With r²SCAN+rVV10, we obtain for the reaction CBr4(g) → CBr3* + Br* (dissociative adsorption; CBr3 goes to the In atom and Br to the N atom) at two bonded surface atoms (bare In and bare N) on clean (10-10) face of InN (in-plane supercell area 1.61 nm²) a d(C–In) at the TS (bond formed) of 3.70 angstrom, a d(Br–N) at the TS (bond formed) of 2.05 angstrom, a TS bond length of the C–Br bond that is cleaved of 2.61 angstrom and a lower bound on the magnitude of the imaginary frequency at the transition state of 64 1/cm.